DFT results

According to DFT-r2SCAN, Zn2NBr (space group Pna2_1) has a density of 5.17 g/cc, an energy relative to the most stable decomposition products of -105 meV per atom and a cohesion energy of 2.78 eV/atom.